| crystal | symmetry | case | theory | result |
|---|---|---|---|---|
| Cu2AlGaO4 | P-3m1 | neutral Cu-on-Al antisite, 32-atom cell, from the pure elements | MACE-MPA-0+D3(BJ) (machine-learned potential) | formation enthalpy 6.53 eV |
| ScAlGa | #74 | - | r²SCAN | calculated band gap E_g 0.00 eV |
| TiHfCN(110) surface | #123 | film thickness 4.5 Å | LDA | E_vac − E_F 3.03 eV |
| FeCo2 | #164 | - | GGA-PBE | cell volume per atom 11.3 Å³ per atom |
| FePd(11-20) surface | #166 | film thickness 9.5 Å | revPBE | N(E) within ~0.2 eV of E_F 0.903 states/eV per atom; largest local magnetic moment (spin contribution) 3.155 Bohr magnetons |
| η2-AlCu(100) surface | #12 | film thickness 13.9 Å | r²SCAN | N(E) within ~0.2 eV of E_F 0.236 states/eV per atom |
| GeSi2N4 | #6 | substitutional Ga impurity at the Ge site (site 1 of 2), 1/4 substitution | LDA | calculated width of the largest electronic gap close to E_F 3.830 eV; calculated HOMO-LUMO gap 0.000 eV |
| WMoN2(11-20) surface | #156 | film thickness 4.3 Å | LDA | surface energy γ 1.80 J/m² |
| InLiO | #123 | - | MACE-MPA-0 (machine-learned potential) | cell volume per atom 13.6 Å³ per atom |
| Ge(110) surface | #206 | H-terminated 10.0 Å slab | GGA-PBE | distance between the slab's top and bottom atomic planes, not counting H 9.589 Å; d_min (non-H atoms only) 2.435 Å |
| KNaSe | F-43m | (110) surface, 5.2 Å film | GGA-PBEsol | E_vac − E_CBM 1.68 eV |
| Au3CuSn4(100) surface | #12 | film thickness 16.1 Å | SevenNet-l3i5 (machine-learned potential) | surface energy γ 0.57 J/m² |